Calculations on the reaction HfCl4 → HfCl3* + Cl* at a full inhibitor layer of pyridine (bound by pyridine → C5H4N* + ½ H2; 4.6 per nm²), less one molecule per cell, on Mo(110) (clean surface) (1.54 nm² supercell) with r²SCAN+rVV10 (remark: an unconfirmed saddle; the inhibitors move aside, over an unknown barrier) yield a partial charge of the reacting Mo atom at the transition state from Bader analysis of 0.37 e, a partial charge of the reacting Hf atom at the transition state from Bader analysis of 2.26 e and a partial charge of the reacting Cl atom at the transition state from Bader analysis of -0.65 e.
With r²SCAN+rVV10, we obtain for the reaction Mo(CO)6 → Mo(CO)5* + CO* at a full inhibitor layer of pyrrole (bound by pyrrole → C4H4N* + ½ H2; 4.7 per nm²) on W(110) (clean surface) (1.48 nm² supercell) (remark: an unconfirmed saddle; the inhibitors move aside, over an unknown barrier) a partial charge of the reacting Mo atom at the transition state from Bader analysis of 1.43 e and a partial charge of the reacting C atom at the transition state from Bader analysis of 0.30 e.
With r²SCAN+rVV10, we obtain for the reaction MoOF3* + H2 → MoHOF2* + HF on amorphous SiO2 with 4.1 OH per nm², carrying the product of O-H* + MoOF4 → O-MoOF3* + HF (1.45 nm² cell) (remark: one patch of a glass that a learned potential made; the slab has a lower form) a partial charge of the reacting Mo atom at the transition state from Bader analysis of 2.86 e and a partial charge of the reacting F atom at the transition state from Bader analysis of -0.64 e.